- amorphous Ga-Zn oxide (Ga:Zn = 1:5), Zn atom (neighbours O at 1.94, 1.98 and 2.03 Å; H at 1.68 Å; nearest metal Zn at 2.90 Å; 1.68 Å from the defect) at an O vacancy holding two H (charge 0; as two H on metals; the missing O was bonded to 4 Zn; nearest metals Zn at 2.0 Å, Zn at 2.1 Å, Zn at 2.4 Å, Zn at 2.8 Å and Zn at 2.9 Å): HSE06 on r2SCAN geometries (remark: such values missed their lab check; a learned potential made the glass; includes a lasting rearrangement of the glass) ⁶⁷Zn quadrupolar coupling constant C_Q -17.0 MHz, EFG asymmetry parameter η 0.34
- a-In-Zn-O (cation ratio In:Zn = 1:2), Zn atom (bonded to 5 O at 1.94 to 2.15 Å), pristine, quenched model 7: r2SCAN with semicore states (remark: such values missed their lab check; a learned potential made the glass) ⁶⁷Zn quadrupolar coupling constant C_Q -9.6 MHz